the gas-phase reaction [Sr(OEt)2]2 → 2 Sr(OEt)2 / a collision-limit estimate on PBE0-D3(BJ) (remark: not checked against measurements) / log10 of an upper bound on the high-pressure rate constant in s⁻¹ at 200 °C: -6.1 / log10 of an upper bound on the high-pressure rate constant in s⁻¹ at 300 °C: -1.5 / log10 of an upper bound on the high-pressure rate constant in s⁻¹ at 400 °C: 1.7
N on O's site in amorphous Ga-Zn oxide (Ga:Zn = 2:1), at an O site originally bonded to Ga at 1.82 Å, Ga at 1.95 Å, Zn at 1.98 Å, Fermi level at the conduction band minimum, against ½N2 and ½O2 / DD-PBE0 (remark: a learned potential made the glass; not checked against measurements, and a related check on crystals missed; a single hole may be bound too weakly; one site in one model) / E_f (q = 0): 4.33 eV
O interstitial in 3:1:1 (In:Ga:Zn) amorphous In-Ga-Zn oxide, at a site where it rests at charge 0 as a peroxide ion, with O bonded to Zn at 1.99 Å, In at 2.18 Å, and O bonded to In at 2.15 Å, In at 2.24 Å, In at 2.64 Å / HSE06 (remark: a learned potential made the glass; not checked against measurements, and a related check on crystals missed; a single hole may be bound too weakly; one site in one model) / (0/-1) charge transition level below the CBM: -0.06 eV / (0/-1) charge transition level above the VBM: 2.24 eV
HfZrO4 (Pc), Si on Hf's site next to W on Hf's site, polar orthorhombic phase, Hf and Zr in alternate (001) planes, charge 0, spin 1, about C1 symmetry, nucleus: Zr with 7 O at 2.06 to 2.26 Å, 3.35 Å from the atom with the most spin / HSE06 (remark: hardly checked against measurements for such a metal; the isotropic part lacks core polarization) / b(⁹¹Zr) (axial hf coupling, A∥ = a + 2b): 0.36 MHz
m-ZrO2, Ga(Zr) defect, charge 0, spin 1/2, about C1 symmetry, nucleus: O with 1 Ga at 1.91 Å and 2 Zr at 2.03 to 2.15 Å, 2.74 Å from the atom with the most spin / DD-PBE0 on HSE06 geometries (remark: a lower, rearranged state exists) / isotropic hyperfine parameter a for ¹⁷O: -3.57 MHz / electron–nuclear dipolar coupling constant T for ¹⁷O (A∥ = A_iso + 2T): -4.06 MHz / quadrupolar coupling constant χ of oxygen-17: -2.30 MHz / spin-up minus spin-down electron count in the atom's Voronoi cell: 0.021 electrons
TiO2 (I4_1/amd), anatase structure, in shear on (001) along [010], other stresses relaxed / PBEsol (remark: not checked against measurements; in r2SCAN an instability sets in before the peak) / engineering shear strain γ at the ideal shear strength: 25.5 %
clean GaN(10-10), C atom (in CHO2; bonded to H and 2 O) of reacted HCOOH (split into CHO2 (on Ga) and H (on N)), coverage 1.01 per nm² / r2SCAN+rVV10 (remark: other products may be lower) / C–H bond length: 1.10 Å / C-O bond length (min): 1.25 Å / distance from C to its farthest bonded O neighbor: 1.27 Å / height h above the top non-H atom of the adsorbate-free slab: 2.3 Å
thermal ALD of Cu on Cu(111) from Cu(acac)2, then N2H4, doses: 10 Pa for 2 s then 100 Pa for 10 s, with 5 s purges, acac: acetylacetonate / a mean-field microkinetic model on rev-vdW-DF2 (worse than guessing on published processes) (remark: this model missed its lab check; the precursor already loosens a ligand as it lands; the model has no sink for the precursor's carbon, so any that stays limits growth; self-limited growth) / net areal density of Cu atoms added per cycle at 400 °C: 6.0 atoms/nm²
hydroxylated α-Al2O3(0001), with 15.3 bridging OH per nm², band of the antisymmetric deformation of CH3 bonded to O (mixed with the umbrella of CH3 bonded to O; 4 modes per cell) at the reacting site after the step O-H* + SiPh(OMe)3 → O-SiPh(OMe)2* + MeOH, 1.4 nm² cell / r2SCAN+rVV10 (remark: such values missed their lab check in r2SCAN+rVV10; the product may have lower forms) / intensity-weighted harmonic frequency ΣI_iω_i/ΣI_i: 1488 cm⁻¹ / harmonic frequency with H replaced by D: 1082 cm⁻¹
O/Al(110) at a coverage of 4.4 atoms/nm², recoil ejection of AlO from the surface, kick along the outward normal to the group AlO as a whole with ligands that it shared with its neighbours, which has 1 Al-Al, 3 Al-O and 1 O-Al bonds to the surface and whose Al lies 0.94 Å below the highest atom, 0.90 nm² cell at 0 K / r²SCAN / length of its Al-Al bond to the surface (before the kick): 2.68 Å / mean d_Al-O to the surface prior to the kick: 1.81 Å / pre-kick O-Al surface-attachment bond length: 1.71 Å / Al-O bond length within the group before the kick: 1.70 Å / Σq_Bader of the group before the kick: 0.83 e / net atomic charge from Bader analysis of the Al atom about to be kicked: 2.47 e
Ge, S(Ge)–Bi(Ge) center, in its lowest form at each charge / r²SCAN (remark: one charge would lose its carrier to a band) / (+1/-1) charge transition level above the VBM: 0.46 eV / rate of change with pressure of E_T − E_V for the (+1/-1) level: 3 meV/GPa / ∂(E_CBM − ε(+1/-1))/∂P: 44 meV/GPa
bare (111)-oriented iridium surface, Hf atom (bonded to 4 N, and to 2 Ir of the surface) of intact adsorbed Hf(NEtMe)4, coverage 0.63 per nm² / r2SCAN on r2SCAN+rVV10 geometries / Bader charge on Hf in the ground state: 2.28 e / atoms-in-molecules (AIM) charge on Hf with the core vacancy present and its charge counted: 2.17 e / adsorbate's uptake of Bader electrons in response to core ionisation (overstates the charge transfer): 0.84
LiF (100), ligand transfer F* + Al(NMe2)3 → NMe2* + AlF(NMe2)2, which hands NMe2 to a top Li atom (originally bonded to 5 F), 1.18 nm² cell / r2SCAN+rVV10 / zero-point correction to the adsorption energy before reaction: 0 eV
oxygen vacancy near the Si4O5N2/Si(001) interface, 0.8 Å into the amorphous Si4O5N2 from interface 1, total charge 0, reaction: among the atoms of Si-Si + HF, a step that breaks F-H and forms Si-F and Si-H / r2SCAN+rVV10 (remark: one path at one site in one model; an end point may not be fully relaxed; may include a change elsewhere in the stack; not checked against measurements) / ΔE_IS vs. neutral site + HF(g): 0.10 eV
intermediate in the aqueous cleavage of the Ti-N bond of TiF3-NH2 (a cluster model of the oxidised surface of a nitride of Ti) by HF2⁻, 3 further explicit waters, etchant at 1 mol/L, a path on which the metal first binds the new group; at this point: with the bond whole and a new group other than water on the metal / B3LYP-D4/C-PCM / Ti–N distance to the leaving group: 2.235 Å / new Ti–O bond length: 2.025 Å / angle subtended at the central atom by the added group and the leaving group: 83 degrees
non-crystalline In-Zn oxide of metal composition In:Zn = 1:3, O atom (bonded to 1 In and 3 Zn; to 4 Zn without the defect; 3.24 Å from the defect) at interstitial H (charge -1; as a hydroxyl; nearest metals Zn at 2.2 Å, Zn at 2.4 Å, Zn at 2.5 Å, Zn at 2.5 Å and Zn at 2.6 Å) / r²SCAN (remark: such values missed their lab check; a learned potential made the glass; it may ionize in a larger cell; metals trap two of the electrons, and in HSE06 such forms are almost never as stable as charge +1; the sign means little, as η is near 1) / ¹⁷O NMR quadrupolar coupling parameter C_Q: 2.20 MHz / quadrupolar asymmetry parameter η_Q: 0.95
bare β-Si3N4(0001), F atom (bonded to C, and to Si of the surface) of intact adsorbed CHF3, coverage 0.67 per nm² / PBEsol ΔSCF on r2SCAN+rVV10 geometries (remark: not checked against measurements; the surface is metastable, as it has a lower form; at best metastable, as a reacted form is lower; less sure, as electrons probably drifted into a level that the hole pulls down) / ΔBE(F 1s) vs. F bonded to C in CHF3(g): -0.65 eV
Rh(hfac)(CO)2* → Rh(CF3C(O)CC(CF3)O)(CO)2* + H* step on a rhodium(111) surface precovered with 15.9 zinc atoms per nm², 1.57 nm² cell, hfac: hexafluoroacetylacetonate / rev-vdW-DF2 (remark: this method missed its lab check on clean surfaces' barriers; the barrier may be too high, as the path starts above the reactants' lowest state) / energy barrier for the surface reaction from the adsorbed initial state: 2.62 eV / transition-state energy relative to the gas-phase reactant: 1.68 eV / E_TS(covered) − E_TS(clean), both relative to the gas phase: 3.69 eV
non-crystalline In-Ga oxide of metal composition In:Ga = 1:5, O atom (bonded to 1 In and 2 Ga at 1.84 to 2.16 Å), defect-free, quenched sample 5 / HSE06 on r2SCAN geometries (remark: such values missed their lab check; a learned potential made the glass) / ¹⁷O NMR quadrupolar coupling parameter C_Q: 6.49 MHz
Re (P63/mmc), Sn migration by the vacancy mechanism, on Re's site, paired with a vacancy of Re / RPBE on r2SCAN geometries (remark: not checked against measurements) / migration energy in the (001) plane: 1.89 eV / upper bound on the migration barrier for three-dimensional diffusion: 1.93 eV / peak energy of the highest impurity–vacancy exchange step, measured from the most strongly bound impurity–vacancy pair: 0.95 eV / binding energy of the solute–vacancy pair (positive values mean binding): 0.54 eV
non-crystalline Ga-Zn oxide of metal composition Ga:Zn = 1:1, Ga atom (bonded to 4 O; 4.00 Å from the defect) at an O vacancy with one H 2.8 Å away (charge -1; as H on metal; the missing O was bonded to 2 Ga and 1 Zn; the metals nearest to the vacant site are Ga at 1.5 Å, Zn at 1.9 Å, Ga at 2.1 Å, Zn at 3.3 Å and Ga at 3.4 Å) / r²SCAN (remark: not checked against measurements; a learned potential made the glass; metals trap two of the electrons; without the cell's charged background, about 0.2 eV higher per unit of positive charge; with the core hole its sign may differ) / initial-state Ga 1s core-level shift (CLS) from the mean Ga binding energy in the defect-free film: 0.04 eV / initial-state gallium 1s core-electron binding energy minus that of the same atom without the defect: -0.32 eV
gaseous Ru(vtms)(CO)3, name: tricarbonyl(vinyltrimethylsilane)ruthenium / ωB97X-D3(BJ) / ZPE: 4.955 eV
α-cristobalite SiO2(101) with 4.9 single silanols per nm², band of the bend of OH bonded to Si (the lower in wavenumber of 2 such; one mode per cell) at the reacting site before the step O-Ru(C5H5)* + H2O → O-Ru(OH)* + CpH (earlier: RuCp2 binds at O-H and loses Cp as CpH), 1.6 nm² cell / rev-vdW-DF2 (remark: not checked against measurements) / IR band intensity per simulation cell (electric field along the surface normal): 150 km/mol
aqueous cleavage of the Hf-O bond of Hf(OSiH3)2(OH)-OSiH3 (a cluster model of a silicate of Hf) by acid hydrolysis with H3O⁺, 3 further explicit waters, etchant at 1 mol/L, hydrolysis / LC-ωPBE-D3(BJ)/SMD//B3LYP-D4 (remark: this method missed its lab check; the change with temperature is unreliable; the metal has fewer neighbors than in many solids, so may react far more easily than its film; the metal may hold too few waters; ωB97M-V's barriers on metals are below measured ones; forms with a further bridge, which can be much lower, were left out) / log10 of the Eyring rate constant per bond (s⁻¹) at 80 °C and 1 M etchant: 4.1 / log10 of the Eyring rate constant per bond (s⁻¹) at 160 °C and 1 M etchant: 5.6
Ta(110) with a terrace F density of 7.3 per nm², etch step *TaOF + *F → TaOF2(g) (the Ta is an adatom, and takes F from the terrace), 1.23 nm² cell / r2SCAN+rVV10 (remark: not checked against measurements; the open-shell product is less sure) / energy of reaction with the products at infinite separation: 4.87 eV / reaction energy of the product desorption step: 4.59 eV
amorphous In-Ga oxide (In:Ga = 3:1), O atom (bonded to 4 In at 2.10 to 2.35 Å), defect-free, quenched sample 7 / r²SCAN (remark: such values missed their lab check; a learned potential made the glass) / ¹⁷O NMR quadrupolar coupling parameter C_Q: 2.78 MHz / quadrupolar asymmetry parameter η_Q: 0.37
clean Si(001)-(2×1) surface, band of the scissor of BH2 bonded to two Ge (one mode per cell) at the reacting site after the step BH3(g) → BH2* + H* (at the two atoms of one dimer (bare Ge and bare Ge)), 2.4 nm² cell / rev-vdW-DF2 (remark: not checked against measurements; the product may have lower forms) / IR band intensity per simulation cell (electric field along the surface normal): 9.9 km/mol
interstitial P in amorphous W36Si14N50, relaxed from the largest voids, mean over sites / PBEsol on r2SCAN geometries (remark: the same calculation in r2SCAN missed its lab check; a learned potential made the glass; some hops end in hardly any well; some hops don't start from their lowest state; the glass settled further at some sites; single hops understate the barrier to diffusion) / lowest single-hop migration barrier: 1.36 eV / solution energy at the saddle point of the lowest-barrier hop, relative to bulk P: 1.28 eV
interstitial O in amorphous In-Zn-O with an In/Zn atomic ratio of 2/1, at a site where it rests at charge 0 as a peroxide ion, with O bonded to In at 2.21 Å, In at 2.27 Å, In at 2.27 Å, and O bonded to In at 2.09 Å, In at 2.36 Å, In at 2.64 Å, Fermi level at the conduction band minimum, against ½O2 / r²SCAN (remark: a learned potential made the glass; not checked against measurements, and a related check on crystals missed; a single hole may be bound too weakly; one site in one model; includes a lasting rearrangement of the glass) / E_f (q = -1): 0.04 eV
gaseous GeCl3(hfac), name: trichloro(hexafluoroacetylacetonato)germane / B2GP-PLYP-D3(BJ)//ωB97X-D3(BJ) (remark: not checked against measurements) / vertical IP: 10.81 eV / adiabatic ionization energy: 9.97 eV / EA_vert: 1.41 eV / adiabatic electron affinity: 2.75 eV / vertical detachment energy of the anion: 3.44 eV
Mo solute at the (11-21)[1-100] STGB in hcp Ru, substituting for Ru, 4.77 solute atoms per nm² / PBEsol + Landauer transport (remark: the same calculation in r2SCAN missed its lab check on pure metals' clean boundaries; may not be converged) / increase in resistance-area product over the clean boundary: 0.083 fΩ m² / specific resistance: 0.480 fΩ m² / electron reflection coefficient R (mean): 42.9 % / areal Landauer conductance: 0.8930 ×10¹⁵ S/m²
the aqueous cleavage of the Zn-S bond of Zn(OH)(H2O)2-SH (a cluster model of ZnS) by HBr, 3 further explicit waters, etchant at 1 mol/L, its parts already together, direct path with no adduct / ωB97M-V/SMD//B3LYP-D4 (remark: this method missed its lab check; the metal has fewer neighbors than in many solids, so may react far more easily than its film; the metal may hold too few waters; ωB97M-V's barriers on metals are below measured ones) / activation free energy at 25 °C (largest rise from the reactants or any earlier minimum, on or off the pathway): 58.9 kJ mol⁻¹ / base-10 logarithm of the per-bond Eyring rate in s⁻¹ at 25 °C and a pre-associated etchant concentration of 1 mol L⁻¹: 2.5